{"compound": "CuSrSF", "space_group": "P4/nmm", "method": "HSE", "E_f [eV/atom]": -2.25}
{"compound": "TaNi6Cd", "space_group": "P4/mmm", "method": "r2SCAN-L", "remark": "doubtful: it includes the strain energy of another functional's geometry", "E_f [eV/atom]": -0.15}